Computed values

HSE with spin-orbit coupling, exact exchange interpolated by composition predicts that the GaIn3As4 system at a strain level of +1.3 percent has an energy offset of the lowest satellite valley (X or L) of 0.682 eV.
HSE with spin-orbit coupling, exact exchange interpolated by composition gives Ga3InAs4 at +1.8% strain an energy offset of the lowest satellite valley (X or L) of 0.597 eV.